Calculations on Ge substituting for Si in chalcopyrite MgSiAs2 (I-42d) (1 in 16) with DFT (r2SCAN) yield a substitution energy of 0.26 eV.
With DFT-PBEsol, we obtain for the Ni2Ga2Al (11-20) surface (P-3m1) (8.0 Å slab) a theoretical band gap of 0.00 eV.
Calculations on a phosphorus substitutional on carbon (PC) in silver(I) carbonate (P2_1/m) (doped with 12.5% phosphorus) with DFT (r2SCAN) yield a lattice constant a of 3.154 Å, a lattice constant b of 9.776 Å, a lattice constant c of 4.949 Å, a mean distance from the doped site to its 3 nearest neighbours of 1.518 Å and a change in volume per atom of 1.509 %.
With HISS, we obtain for the AgSn2As3 (0 1 0) surface (Cc) (19.2 Å slab) a theoretical band gap of 0.21 eV.
With DFT-PBEsol, we obtain for a (010) slab of Ba3Au4 (thickness ~12 Å, Cu replacing the outermost Au atoms) a mean distance to the nearest neighbour of 2.867 Å, a height between the outermost atoms of 9.376 Å and a distance from a replaced site to the nearest atom of the rest of the film of 2.557 Å.
Calculations on a lead substitutional on lithium (PbLi) in B3 lithium chloride (substitution level 1/27) with r2SCAN+rVV10 yield a substitution energy of 4.98 eV.
Calculations on La2CoMnO6 (R-3) with DFT-PBEsol yield a transverse speed of sound in a polycrystal of 2.499 km/s and an elastic Debye temperature of 374.7 K.
Calculations on neutral interstitial hydrogen (H_i) in Pb2AsI (R3m) (supercell size: 28 atoms) with r2SCAN+SOC yield a density of states within about 0.4 eV of the Fermi level of 0.183 states/eV per atom.
Calculations on the In4AlN3P2 (11-20) surface (R3m) (5.5 Å slab) with r2SCAN+rVV10 yield an ionization potential of 5.04 eV.
With DFT (LDA), we obtain for the SrScIn (1 0 0) surface (P4/nmm) (9.8 Å slab) (remark: doubtful: the gap is so narrow that the bands may be crossed or inverted) a theoretical band gap of 0.04 eV.
With DFT (r2SCAN), we obtain for MnCo2Ni4Pt (Fmm2) a mean distance from Pt to its 12 nearest neighbours of 2.552 Å.
With hybrid DFT (HSE06), we obtain for a (001) slab of Au3Ag4 (≈12-Å-thick layer) a work function of 4.38 eV.